short-circuited RuO2(100)/Hf0.5Zr0.5O2(001)/RuO2(100) capacitor with a polar Pca2_1 film and O-terminated electrodes, 8 cation planes thick, ordered alloy, rutile RuO2 strained to fit the film, abrupt single-domain model, polarization counted from cubic fluorite, with 1 O added for each outermost cation at its top interface by PBEsol on r2SCAN+rVV10 geometries (remark: not checked against measurements; carriers spilled into the film in r2SCAN+rVV10, so barriers and fields reflect a pinned band edge, not the interface; sensitive to spin) -> difference in average electron barrier height of the two interfaces (polarization up minus down) 1.29 eV
short-circuited TiN(111)/Hf0.5Zr0.5O2(001)/TiN(111) capacitor with a polar Pca2_1 film and Ti-terminated electrodes, 8 cation planes thick, ordered alloy, rock-salt TiN strained to fit the film, abrupt single-domain model, polarization counted from cubic fluorite, with Al in place of the metal of the electrode's first plane at its top interface by r2SCAN+rVV10 (remark: not checked against measurements; electrons in the film probably pin an interface's barrier) -> difference in average electron barrier height of the two interfaces (polarization up minus down) 0.03 eV
a shorted capacitor of wurtzite Al0.67Sc0.33N (0001) between Mo(110) electrodes, 8 cation planes thick, ordered alloy with zigzag chains of the rarer cation, bcc Mo strained to fit the film, abrupt single-domain model, with Nb in place of the metal of the electrode's first plane at its top interface by PBEsol on r2SCAN+rVV10 geometries (remark: not checked against measurements) -> difference in average electron barrier height of the two interfaces (polarization up minus down) 0.11 eV, ΔE (P_up state minus P_down state) 0.39 J/m^2
tetragonal PbTiO3(001) thin film (space group P4mm) with chromium (001) top and bottom electrodes shorted together, 16 cation planes thick, ending in TiO2 below and PbO above, bcc Cr strained to fit the film, abrupt single-domain model by LDA on r2SCAN+rVV10 geometries (remark: not checked against measurements; carriers spilled into the film in r2SCAN+rVV10, so barriers and fields reflect a pinned band edge, not the interface; sensitive to the k-mesh) -> difference in average electron barrier height of the two interfaces (polarization up minus down) 0.20 eV
tetragonal PbZr0.5Ti0.5O3(001) thin film (space group P4mm) with iridium (001) top and bottom electrodes shorted together, 16 cation planes thick, ending in (Zr,Ti)O2 below and PbO above, ordered alloy, fcc Ir strained to fit the film, abrupt single-domain model by LDA on r2SCAN+rVV10 geometries (remark: not checked against measurements; a band edge is near the Fermi level in r2SCAN+rVV10, so carriers may spill into the film) -> difference in average electron barrier height of the two interfaces (polarization up minus down) 0.39 eV
short-circuited CoSi2(001)/Hf0.5Zr0.5O2(001)/CoSi2(001) capacitor with a ferroelectric Pca2_1 film and Si-terminated electrodes, 8 cation planes thick, ordered alloy, fluorite-type CoSi2 strained to fit the film, abrupt single-domain model, polarization counted from cubic fluorite, with 1/2 N added for each outermost cation at its top interface by TASK on r2SCAN+rVV10 geometries (remark: not checked against measurements; the electrode is strained by up to 5.1%) -> difference in average electron barrier height of the two interfaces (polarization up minus down) -0.13 eV
a shorted capacitor of polar (Pca21) ZrO2 (111) between Ru(0001) electrodes, 6 cation planes thick, hcp Ru strained to fit the film, abrupt single-domain model, polarization counted from cubic fluorite, with 1/2 F added for each outermost cation at its top interface by LDA on r2SCAN+rVV10 geometries (remark: not checked against measurements; rough, as the potential in the film isn't linear) -> difference in average electron barrier height of the two interfaces (polarization up minus down) 0.04 eV
capacitor at V = 0 (film: wurtzite Al0.67Sc0.33N (0001), both electrodes: TiN (111) with Ti termination), 8 cation planes thick, ordered alloy with zigzag chains of the rarer cation, rock-salt TiN strained to fit the film, abrupt single-domain model, with Nb in place of the metal of the electrode's first plane at its top interface by LDA on r2SCAN+rVV10 geometries (remark: not checked against measurements; the electrode is strained by up to 5.6%) -> difference in average electron barrier height of the two interfaces (polarization up minus down) -0.05 eV, ΔE (P_up state minus P_down state) -0.27 J/m^2
short-circuited metal/ferroelectric/metal stack of wurtzite Al0.67Sc0.33N (0001) on Mo(110), topped by W(110), 8 cation planes thick, ordered alloy with zigzag chains of the rarer cation, bcc Mo and bcc W strained to fit the film, abrupt single-domain model by TASK on r2SCAN+rVV10 geometries (remark: not checked against measurements) -> difference in average electron barrier height of the two interfaces (polarization up minus down) 0.12 eV
shorted capacitor of wurtzite AlN (0001) on Pt(111) and under Ti-ended TiN(111), 8 cation planes thick, fcc Pt and rock-salt TiN strained to fit the film, abrupt single-domain model by PBEsol on r2SCAN+rVV10 geometries (remark: not checked against measurements; an electrode reconstructed) -> difference in average electron barrier height of the two interfaces (polarization up minus down) 0.14 eV, ΔE (P_up state minus P_down state) 3.16 J/m^2
short-circuited Ru(0001)/wurtzite Al0.67Sc0.33N(0001)/Ru(0001) capacitor, 8 cation planes thick, ordered alloy with zigzag chains of the rarer cation, hcp Ru strained to fit the film, abrupt single-domain model, with 1/3 N removed for each outermost cation at its top interface by PBEsol on r2SCAN+rVV10 geometries (remark: not checked against measurements) -> difference in average electron barrier height of the two interfaces (polarization up minus down) -0.41 eV, ΔE (P_up state minus P_down state) 0.45 J/m^2
shorted capacitor of polar (Pca21) ZrO2 (001) on Ti-ended TiN(111) and under Mo(110), 8 cation planes thick, rock-salt TiN and bcc Mo strained to fit the film, abrupt single-domain model, polarization counted from cubic fluorite by r2SCAN+rVV10 (remark: not checked against measurements; a band edge is near the Fermi level in r2SCAN+rVV10, so carriers may spill into the film; electrons in the film probably pin an interface's barrier) -> difference in average electron barrier height of the two interfaces (polarization up minus down) 0.41 eV
a shorted capacitor of polar (Pca21) Hf0.5Zr0.5O2 (111) between Pt(111) electrodes, 6 cation planes thick, ordered alloy, fcc Pt strained to fit the film, abrupt single-domain model, polarization counted from cubic fluorite, with 1/2 O removed for each outermost cation at its top interface by TASK on r2SCAN+rVV10 geometries (remark: not checked against measurements; an electrode reconstructed) -> difference in average electron barrier height of the two interfaces (polarization up minus down) 0.07 eV
ferroelectric o-phase (Pca21) Hf0.5Zr0.5O2 (111) layer between two grounded Ru (0001) contacts, 6 cation planes thick, ordered alloy, hcp Ru strained to fit the film, abrupt single-domain model, polarization counted from cubic fluorite, with Al in place of the metal of the electrode's first plane at its top interface by TASK on r2SCAN+rVV10 geometries (remark: not checked against measurements) -> difference in average electron barrier height of the two interfaces (polarization up minus down) -0.05 eV
a shorted capacitor of polar (Pca21) Hf0.5Zr0.5O2 (111) between Rh(111) electrodes, 6 cation planes thick, ordered alloy, fcc Rh strained to fit the film, abrupt single-domain model, polarization counted from cubic fluorite, with 1/2 O removed and 1/2 F added for each outermost cation at its top interface by PBEsol on r2SCAN+rVV10 geometries (remark: not checked against measurements) -> difference in average electron barrier height of the two interfaces (polarization up minus down) 0.04 eV, ΔE (P_up state minus P_down state) 0.02 J/m^2
short-circuited IrO2(100)/Hf0.5Zr0.5O2(001)/IrO2(100) capacitor with a polar Pca2_1 film and O-terminated electrodes, 8 cation planes thick, ordered alloy, rutile IrO2 strained to fit the film, abrupt single-domain model, polarization counted from cubic fluorite, with 1/2 O removed for each outermost cation at its top interface by RPBE on r2SCAN+rVV10 geometries (remark: not checked against measurements; an electrode reconstructed) -> difference in average electron barrier height of the two interfaces (polarization up minus down) 0.72 eV, ΔE (P_up state minus P_down state) 0.13 J/m^2